{"formula": "C11b MoSi₂ (112)[11̄0] symmetric tilt GB with Co on Si sites", "case": "1.22 solute atoms per nm²", "xc": "r²SCAN", "minimum Co–Si separation [Å]": 2.20, "minimum Co–Mo separation [Å]": 2.54, "Bader charge qB of the Co impurity [e]": -0.45, "solute-induced expansion normal to the boundary (relative to the clean boundary) [Å]": -0.04}
{"formula": "CaF2-type CoSi₂", "xc": "rev-vdW-DF2", "d_min(Co-Si) [Å]": 2.316, "nearest-neighbour Si-Si distance [Å]": 2.675}